According to r2SCAN, GaRb₆P₂ [Ibam] (remark: the magnetic order is undecided) has a total magnetic moment per atom of 0.04 μ_B/atom.
According to Boltzmann equation in r²SCAN, Lu2Be2CoAlO8 [P21/c] (temperature: 300) has a Tr(κL)/3 at 300 K from DFT (r2SCAN) and the Boltzmann transport equation of 13.09 W m-1 K-1, a minimum over directions of the r2SCAN lattice thermal conductivity (LTC) at 300 K of 10.0 W m-1 K-1, a ratio of κL in the most conductive direction to that in the least conductive at 300 K (Boltzmann transport, r²SCAN) of 1.46, a ⟨Γ/ω⟩ (phonon BTE, r2SCAN, 300 K) of 0.97 % and a ratio of coherence conductivity κc to total lattice thermal conductivity κL at 300 K (BTE with the r2SCAN functional) of 2.97 %.
At the r²SCAN+rVV10 level, Cs6Ta5ReOCl4F30 [P1] shows a ρ_calc of 4.84 g/cm³, an energy above the lowest-energy combination of other phases of 26 meV/atom and a cohesive energy (E_coh) of 5.14 eV/atom.
At the AMSET without the carriers' screening of phonons (r²SCAN's bands fitted to HSE06's, with spin-orbit coupling) level, BiAuBa₂ [Fm3̄m] shows an AMSET electron drift mobility at T = 300 K of 367 cm²/(V s), a (S²σ)_max (n-type, T = 300 K, AMSET) of 52.5 μW/(cm K²), an AMSET-predicted Seebeck coefficient α at 300 K for 10¹⁹ cm⁻³ electron doping of -274 uV/K, a zT_max (n-type, 300 K, assumed κ_lat) of 0.88, an AMSET electron mobility along the second-best axis at 300 K of 367 cm²/(V s) and an inverse electron lifetime due to polar phonons in the impurity-free crystal at 300 K of 30.5 per ps.